Formula & Space group & System & Method & Remark & Result \\
\hline
amorphous SiO2 (1.4 free OH nm⁻²) & - & recoil ejection of H from the surface, kick along the outward normal to the H atom, which has 1 H-O bond to the surface and is outermost, 1.45 nm² cell at 0 K, one trajectory after a recoil of 7.391 eV & r2SCAN molecular dynamics & a learned potential made the glass & mag. moment on the H (atomic spheres, 1.45 fs) 0.00 Bohr magnetons; mag. moment on the H (atomic spheres, 3.06 fs) 0.00 Bohr magnetons; mag. moment on the H (atomic spheres, 5.01 fs) 0.00 Bohr magnetons; mag. moment on the H (atomic spheres, 8.22 fs) 0.31 Bohr magnetons; mag. moment on the H (atomic spheres, 13.77 fs) 0.37 Bohr magnetons \\
InGaZnO4 (amorphous, low density, 5.53 g/cm³) & - & O atom (bonded to 2 In and 1 Ga; 2.47 Å from the defect) at interstitial H (charge -1; as a hydroxyl; nearest metals Zn at 2.5 Å, Zn at 2.5 Å, In at 2.6 Å, Ga at 2.7 Å and Ga at 2.9 Å) & HSE06 on r2SCAN geometries & such values missed their lab check; a learned potential made the glass; metals trap two of the electrons, and in HSE06 such forms are almost never as stable as charge +1 & ¹⁷O quadrupole coupling constant (C_Q) 5.38 MHz \\
clean Si(100)-p(2×2) with buckled dimers & - & SiH3Cl adsorbed, 1.18 nm² cell & r2SCAN+rVV10 & - & Δμz of the cell on adsorption, with z along the outward normal and positive meaning positive end outward 0.34 e Å; zero-point energy (ZPE) contribution to the adsorption energy 0.02 eV; harmonic ΔS of adsorption at 250 °C and 1 bar -135 J/(mol K) \\
monoclinic HfO2 & P21/c, No. 14 & substitutional Se on the O site, on the O site with 4 Hf neighbours at a mean 2.20 Å, net spin 1 μB at charge +5 and 0 μB at charge +4 & HISS & it has rearranged away from the named sites; one charge is never the lowest (negative U); an unsure charge correction; such values missed their lab check & E(q = +5, Req of q = +4) − E(q = +5, Req of q = +5) 0.94 eV; dimensionless Huang–Rhys coupling constant S for the defect relaxing in charge state +5 from its charge +4 geometry 28; effective phonon energy at charge +5, +5/+4 configuration coordinate 27 meV; E(q = +4, Req of q = +5) − E(q = +4, Req of q = +4) 1.06 eV; dimensionless Huang–Rhys coupling constant S for the defect relaxing in charge state +4 from its charge +5 geometry 30; effective phonon energy at charge +4, +5/+4 configuration coordinate 29 meV \\
Ru(0001) (clean surface) & - & reaction HfI4 → HfI3* + I* at a full inhibitor layer of pyridine (bound by pyridine → pyridine*; 2.5 per nm²), less one molecule per cell,, 1.57 nm² cell, gas at 10 Pa & transition-state theory on rev-vdW-DF2//r2SCAN+rVV10 & not checked against measurements; other bonds change too; the inhibitors move aside, over an unknown barrier; the product can fall back, so it assumes a further step that takes 1 s; with estimated vibrations & log10 of the net turnover frequency in s⁻¹ at 150 °C, neglecting competing reactions -1.1; log10 of the net turnover frequency in s⁻¹ at 250 °C, neglecting competing reactions -0.8; log10 of the net turnover frequency in s⁻¹ at 350 °C, neglecting competing reactions -0.5 \\
electron-attachment-induced cleavage of vapor-phase ZrCl(NH2)3 into neutral Zr(NH2)3 and the atomic chlorine anion & - & - & B2GP-PLYP-D3(BJ)//ωB97X-D3(BJ) & not checked against measurements & thermochemical threshold Eth(0 K) 1.76 eV \\
rutile TiO2 with 2 Ga for Ti and 1 O vacancy in 8 formula units & - & lowest arrangement found, (110) film clamped to the lattice of MoO2, space group P1 & PBEsol & not checked against measurements; for one orientation of the dopants & lowest non-acoustic phonon frequency at the gamma point (23-atom cell, LO-TO splitting omitted) 48 1/cm; highest optic-mode wavenumber at the Brillouin-zone centre (cell of 23 atoms, LO–TO splitting omitted) 864 1/cm \\
zinc-blende GeSi & F-43m & Li on Ge's site & r2SCAN & - & net atomic charge of Li from Bader analysis, defect charge state 0 0.83 e; net atomic charge of Li from Bader analysis, defect charge state -1 0.86 e; net atomic charge of Li from Bader analysis, defect charge state -2 0.86 e \\
In2O3 in the amorphous state & - & In atom (bonded to 6 O; 2.75 Å from the defect) at interstitial H (charge -1; as H on metal; nearest metals In at 1.9 Å, In at 2.0 Å, In at 2.8 Å, In at 2.8 Å and In at 3.3 Å) & LAK on r2SCAN geometries & such values missed their lab check, which had only other elements; a learned potential made the glass; usually not the lowest form at this charge & nuclear quadrupole interaction constant C_Q(¹¹⁵In) -242 MHz \\
Si-C cleavage by OH⁻(aq) in Si(OH)3-CH2SiH3 (cluster model for SiC or SiCO) & - & 3 further explicit waters, etchant at 1 mol/L, associative path & LC-ωPBE-D3(BJ)/SMD//B3LYP-D4 & this method missed its lab check & Gibbs free energy of activation ΔG‡ at 25 °C for the greatest climb from the reactants or any previously reached minimum 110.6 kJ mol⁻¹; log10(k_Eyring/s⁻¹) per bond at 25 °C with 1 mol/L etchant -6.6 \\
β-Si3N4(0001) with 6.0 NH2 and 6.0 NH per nm² & - & reaction N-H* + AlCl3 → N-AlCl2* + HCl (first ligand exchange), 1.50 nm² cell & transition-state theory on r2SCAN+rVV10 & this method missed its lab check on barriers; the products lie above the transition state; the saddle may be that of another motion & log₁₀ of the first-order rate constant for reaction from the adsorbed state, in s⁻¹, at 100 °C -4.6; log₁₀ of the first-order rate constant for reaction from the adsorbed state, in s⁻¹, at 200 °C -0.8; log₁₀ of the first-order rate constant for reaction from the adsorbed state, in s⁻¹, at 300 °C 1.6; log₁₀ of the first-order rate constant for reaction from the adsorbed state, in s⁻¹, at 400 °C 3.3 \\
GaN & P63mc, No. 186 & Cr substituting for Ga at a mixed (a+c) threading dislocation, Burgers vector 1/3⟨11-23⟩, line along [0001], glide plane (1-100), lowest core structure found, one defect per 10.4 Å of line & r2SCAN & not checked against measurements & core-site defect level (+3/+2) above bulk Ev 0.96 eV; core-site defect level (+2/+1) above bulk Ev 1.29 eV; core-site defect level (+1/0) above bulk Ev 1.30 eV; bulk defect level (+1/0) above Ev 1.82 eV \\
amorphous In-Ga-Zn-O (In:Ga:Zn = 3:1:2) & - & Zn atom (neighbours O at 1.85, 1.87 and 1.99 Å; nearest metal Zn at 3.10 Å; 1.89 Å from the defect) at an O vacancy (charge +2; the missing O was bonded to 3 In and 1 Zn; nearest metals Zn at 1.9 Å, In at 2.3 Å, In at 2.4 Å, In at 2.6 Å and In at 3.4 Å) & HSE06 ΔSCF on r2SCAN geometries & not checked against measurements; a learned potential made the glass; includes a lasting rearrangement of the glass; without the cell's charged background, about 0.2 eV higher per unit of positive charge & Zn 2p core-level binding energy shift relative to the Zn average in the defect-free film 0.68 eV \\
thermal ALD of NiSi2 on Si-terminated NiSi2(111) from Ni(CH2CHCH2)2, then SiH2I2 & - & doses: 10 Pa for 2 s then 100 Pa for 10 s, with 5 s purges & a mean-field microkinetic model on RPBE//rev-vdW-DF2 (worse than guessing on published processes) & this model missed its lab check; growth from the precursor alone may be false; the model has no sink for the precursor's carbon, so any that stays limits growth; saturation is unsure, as dense layers rebuild the surface; no growth of NiSi2, with solid C favoured; that may be false, as this functional puts deposition too far uphill; not yet steady & net Ni GPC at 200 °C 0.039 atoms/nm²; net Si GPC at 200 °C 0.00 atoms/nm² \\
InAs & F-43m, No. 216 & silicon on an arsenic site at an antiphase domain boundary lying on (110), after sliding sideways from the ideal structure, charge -1 & r2SCAN & - & Bader charge of Si at the site nearest the fault plane 0.01 e; distance between silicon and its closest atom, for Si on the site nearest the fault plane 2.387 Å; silicon Bader net charge away from the fault (bulk-like site) -0.43 e; dNN(Si) far from the fault 2.558 Å \\
isolated neutral Ga–Ga atom pair & - & lowest electronic state found, the interaction energy over the bare nuclei's repulsion & scalar-relativistic r2SCAN & not checked against measurements & screening function χ at an internuclear separation of 0.6 Å 0.0362; screening function χ at an internuclear separation of 0.7 Å 0.0244; screening function χ at an internuclear separation of 0.8 Å 0.0168; screening function χ at an internuclear separation of 0.9 Å 0.0111; screening function χ at an internuclear separation of 1 Å 0.00736; screening function χ at an internuclear separation of 1.1 Å 0.00495 \\